Simulation summary

HSE06 gives an As vacancy near the heterointerface of In0.5Ga0.5P grown pseudomorphically on GaAs(001) (7.7 Å into the GaAs from interface 1, at a site bonded to 4 Ga) (remark: one site in one model; one charge is only metastable; this method missed its lab check) a (+2/+1) charge transition level above the VBM of In0.5Ga0.5P of 0.12 eV and a trap level (+2/+1) below E_C of In0.5Ga0.5P of 1.64 eV.